First-principles data

- amorphous InGaZnO4, O atom (neighbours Ga at 1.82 Å (which has 3 O), Ga at 1.85 Å (4 O), Zn at 1.97 Å (4 O); 2.85 Å from the defect) at an O vacancy (charge +1; the missing O was bonded to 1 In, 1 Ga and 1 Zn; nearest metals Ga at 1.7 Å, Zn at 2.1 Å, In at 2.4 Å, Zn at 3.0 Å and Ga at 3.5 Å): LAK on r2SCAN geometries (remark: a learned potential made the glass; this form is never the stable one in HSE06) l = 0 component of the spin population in the atom's PAW augmentation sphere 0.005 electrons, np↑ − np↓ within the atomic PAW sphere 0.051 electrons